[RPBE//rev-vdW-DF2] (CH3)3CNH2 adsorbed on Ru(0001) precovered with 1.3 PhEt per nm², 1.59 nm² cell, PhEt: ethylbenzene (remark: the same calculation in rev-vdW-DF2 missed its lab check on clean surfaces; the clean surface's cell may differ in width): coverage-induced change in adsorption energy from the clean surface (positive if weaker) = 0.25 eV
[RPBE//rev-vdW-DF2] MoO2Br2/Mo3Si(110) (Si-terminated, Si precoverage 17.7 nm⁻²), 1.35 nm² of surface per periodic cell (remark: the same calculation in rev-vdW-DF2 missed its lab check on clean surfaces; the surface itself rearranges; an adsorbed state may be short-lived; it may split as it lands; the search may have missed a lower arrangement of the layer): coverage-induced change in adsorption energy from the clean surface (positive if weaker) = 0.60 eV
[r2SCAN+rVV10//rev-vdW-DF2] NH2NH adsorbed on Ir(111) precovered with 1.9 (EtCp) per nm², 1.61 nm² cell (remark: the same calculation in rev-vdW-DF2 missed its lab check on clean surfaces; the clean surface's cell may differ in width): coverage-induced change in adsorption energy from the clean surface (positive if weaker) = 0.56 eV
[RPBE//rev-vdW-DF2] Mo(C6H6)(CO)3 adsorbed on O-precovered Mo(110) with 9.1 O atoms per nm², 1.75 nm² of surface per periodic cell (remark: the same calculation in rev-vdW-DF2 missed its lab check on clean surfaces; it may split as it lands): coverage-induced change in adsorption energy from the clean surface (positive if weaker) = 1.03 eV
[rev-vdW-DF2] Rh(EtCp)(cod) adsorbed on Rh(211) precovered with 7.9 O per nm², 1.78 nm² cell, cod: 1,5-cyclooctadiene (remark: this method missed its lab check on clean surfaces; an adsorbate's ring lies on the surface, and has nearly left its metal; an adsorbed state may be short-lived; the clean surface was searched harder than the layer; it binds differently on the clean surface): coverage-induced change in adsorption energy from the clean surface (positive if weaker) = 1.69 eV